Q: What does LAK give for TiMnRhGe (No. 216) (-1.6% (001) biaxial strain)?
A: The calculated energy band gap is 0.41 eV.

Q: What does GLLB-SC give for HgSe (No. 154) (-0.75% uniaxial deformation along [1-100])?
A: The calculated energy band gap is 2.33 eV.
Experimentally, unstrained HgSe (F-43m) has a band gap of 0.0 eV (zero-gap material).

Task: estimate the DFT-HSE06 result for Li2MgSnSe4 (I-4).
Answer: calculated energy band gap 2.79 eV
Experiment gives Li2MgSnSe4 (orthorhombic) a band gap of 2.62 eV.

Q: What does DFT-HSE06 give for HfZr2SiC4 (No. 156) (+0.75% (11-20) biaxial strain)?
A: The calculated energy band gap is 1.35 eV.

Task: estimate the DFT-r2SCAN result for MgScB4 (Pmmm) (1 + 1 superlattice).
Answer: calculated energy band gap 0.00 eV

Q: What does DFT-HSE06 give for ZrWN (No. 74)?
A: The calculated energy band gap is 0.00 eV.

Task: estimate the DFT-HSE06 result for PbHgS2 (No. 11) (lattice parameters set to PbSnS2 values).
Answer: calculated energy band gap 0.96 eV

Task: estimate the DFT-r2SCAN result for Ag2ScBO4 (I-4) (on the lattice of Ag2AlBO4).
Answer: calculated energy band gap 1.19 eV